Computed values

8-formula-unit SrTiO3 perovskite supercell with 6 Ba substituted for Sr, one quasi-random cell, stress-free by HSE06 on r²SCAN+rVV10 geometries (remark: not checked against measurements) → E_form from 0.25 perovskite-type SrTiO3 and 0.75 perovskite-type BaTiO3 16.1 meV per formula unit